First-principles data

| Crystal | Space group | Case | measured | Method | Remark | ΔE_f [eV atom⁻¹] |
|---|---|---|---|---|---|---|
| CsRbH2Br3Cl | C2 | - | - | PBEsol | - | -1.2 |
| TiTaAlN | P-6m2 | - | - | GAM | doubtful: it includes the strain energy of another functional's geometry | -0.6 |
| tetragonal VNb2Si2 | P4/mbm | - | - | r²SCAN+SOC | - | -0.7 |
| orthorhombic Bi2CdSr2 | Cmc2_1 | - | - | MACE-MPA-0 (machine-learned potential) | - | -0.7 |
| monoclinic V2KBr5Cl | Cm | - | - | r²SCAN | - | -1.6 |
| monoclinic ordered Mo0.5W0.5Pt | C2/m | - | - | BLYP | doubtful: it includes the strain energy of another functional's geometry | -0.2 |
| rhombohedral Ga3AlIr4Ba8 | R3m | - | - | r²SCAN | - | -0.5 |
| cubic AlZnCoRh | F-43m | - | - | r²SCAN | - | -0.5 |
| monoclinic Cd2Pb4TeSSe4 | C2 | - | - | HSE06 | - | -0.6 |
| hexagonal Ga3PdSr2 | P-6m2 | - | - | LDA | doubtful: it includes the strain energy of another functional's geometry | -0.6 |
| monoclinic ordered CaAs1.75P0.25 | Cm | - | - | PBEsol | - | -0.8 |
| monoclinic Ag2CO3 | - | - | formation enthalpy = -119.5 kcal/mol, or -0.8637 eV/atom (298 K) | vdW-DF2 | - | -1.0 |
| orthorhombic In4Au6PdCu5 | Fmmm | - | - | r²SCAN | - | -0.1 |
| triclinic ZrS2IBr | P-1 | - | - | TM | doubtful: it includes the strain energy of another functional's geometry | -1.3 |
| monoclinic TaZr4S10 | C2/m | 2D slab, 1-layer-thick film | - | SCAN+rVV10 | doubtful: it includes the strain energy of another functional's geometry | -1.6 |
| trigonal Si3CGe2 | P3m1 | - | - | rev-vdW-DF2 | doubtful: it includes the strain energy of another functional's geometry | 0.3 |